{"formula": "RbKAlF5", "sg": "Pmmm", "xc": "r2SCAN+D3(BJ)", "remark": "without LO-TO splitting", "highest zone-center phonon [cm-1]": 638}
{"formula": "Ta4SiC2As", "sg": "P-6m2, no. 187", "xc": "PET-OMat-S (machine-learned potential)", "elastic constant C44 [GPa]": 162.9, "Poisson's ratio (Hill average)": 0.267, "longitudinal speed of sound in a polycrystal [km/s]": 5.386, "transverse speed of sound in a polycrystal [km/s]": 3.038, "elastic Debye temperature [K]": 416.0}
{"formula": "CaCu4Sb2", "sg": "R-3m", "xc": "HSE06 hybrid DFT", "lowest optical phonon at the zone centre (negative if imaginary) [cm⁻¹]": 29.28}
{"formula": "BaAu2Sn", "sg": "R-3m, no. 166", "xc": "rev-vdW-DF2", "density of states within about 0.2 eV of the Fermi level [states/eV per atom]": 0.471, "mean Fermi velocity [10⁵ m/s]": 6.714}